Simulation summary

Within HSE06, Cs3Ca2I2Cl5 (space group I4/mmm) is found to have a theoretical band gap E_g of 5.60 eV. Within r2SCAN+rVV10 shifted to the HSE06 gap, H₂HfO₆P₂ (space group P3̄, no. 147) is found to have a threshold energy for direct absorption of 1 per micrometer of 7.40 eV, a theoretical absorption edge offset above E_g of 0.43 eV, a threshold energy for direct absorption of 10 per micrometer of 7.62 eV, an α at 589 nm (direct transitions only) of 0.00 per μm and an ideal PCE at 0.5 μm absorber thickness (direct transitions only) of 0.0 %. Within r2SCAN+U shifted to the HSE06 gap, Pb2MnWO6 (space group Fm-3m) is found to have a zero-frequency electronic refractive index of 2.47, an electronic contribution to the dielectric constant of 6.09, a refractive index at a wavelength of 589 nm of 2.59, a threshold energy for direct absorption of 1 per micrometer of 2.75 eV, a theoretical absorption edge offset above E_g of 0.26 eV and a threshold energy for direct absorption of 10 per micrometer of 4.19 eV. Sn₂Y₃ (space group P4/mbm, no. 127) was studied in r2SCAN, where its d ln μ/d ln V of the magnetic moment μ equals 0.02 and its bulk modulus of elasticity equals 65.7 GPa. Li₄NiO₇Si₂ (space group P1, no. 1) was studied in r2SCAN+U, where its average Bader volume of Li equals 3.0 Å³, its average Bader volume of Ni equals 11.1 Å³, its average Bader volume of Si equals 2.8 Å³ and its average Bader volume of O equals 15.7 Å³. Within r2SCAN+rVV10, PtSe₃TlU (space group Cmcm, no. 63) is found to have a theoretical band gap E_g of 0.00 eV. As₄AuCu₃La₂ (space group P4̄m2, no. 115) was studied in r2SCAN, where its centroid of the occupied Au 5d PDOS (E_F = 0) equals -5.56 eV, its n(As 4s) per atom summed over filled states equals 1.6, its centroid of the occupied As 4s PDOS (E_F = 0) equals -11.73 eV, its n(As 4p) per atom summed over filled states equals 3.9 and its centroid of the occupied As 4p PDOS (E_F = 0) equals -4.04 eV. Within r2SCAN, Al₃Y₃Zn₂ (space group Cmcm, no. 63) is found to have an elastic shear modulus of 53.2 GPa, a tensile modulus of 129 GPa, a Poisson's ratio (μ) of 0.21, a crystallographic density D_x of 4.61 g cm⁻³, a bulk modulus of elasticity of 74.3 GPa and a universal elastic anisotropy (A_U) of 0.16.